First-principles data

We ran RPBE-D3//r2SCAN+rVV10 on EtSH adsorbed on amorphous SiO2 with 2.1 OSiMe3 and 2.1 OH per nm² (coverage 0.69 per nm², intact) (remark: not checked against measurements; distant slab atoms move, so it may depend on the cell's size; one small patch, and a learned potential made the glass; the surface is metastable, as it has a lower form) and found that its adsorption energy, negative when adsorption is favourable is -0.47 eV.
When MoF₃/Mo(110) is calculated with rev-vdW-DF2 (remark: this method missed its lab check; some starts fell apart, so it may be short-lived), the surface binding energy of the adsorbate, Eb (negative if bound) is -4.28 eV and the formation energy E_f with respect to solid molybdenum and gaseous HF and H₂ is -2.77 eV.
When SiMe2(NMe2)2 adsorbed on fluorinated wurtzite ZnO(10-10), with 11.9 F per nm² (coverage 0.75 per nm², intact) is calculated with RPBE-D3//r2SCAN+rVV10 (remark: not checked against measurements; the surface is metastable, as it has a lower form; a bond of the surface opens), the adsorption energy, negative when adsorption is favourable is -1.52 eV.
When ClF₃ on mono-Cl-terminated Si(100)-(2×1), both dimer atoms carrying one Cl each (coverage 0.85 per nm², intact) is calculated with rev-vdW-DF2//r2SCAN+rVV10 (remark: not checked against measurements; at best metastable, as a reacted form is lower in r2SCAN+rVV10), the adsorption energy, negative when adsorption is favourable is -0.18 eV.